Simulation summary

| crystal | case | method | remark | anharmonic wavenumber (Morse estimate) [cm-1] |
|---|---|---|---|---|
| β-Si3N4(0001) with 6.0 Cl and 6.0 NH per nm² | band of the N-H stretch of weakly hydrogen-bonded NH bonded to two Si (9 modes per cell), 1.5 nm² surface cell | r2SCAN+rVV10 | such values missed their lab check in r2SCAN+rVV10; rough for a hydrogen-bonded group | 3359 |